| Formula | Symmetry | Functional | Remark | Highest-frequency Γ mode without LO–TO splitting [cm-1] |
|---|---|---|---|---|
| BaPbTi2O6 | Amm2 | PBEsol | without LO-TO splitting | 680 |
| Hg2SeTe | P3m1 | AM05 | without LO-TO splitting | 162 |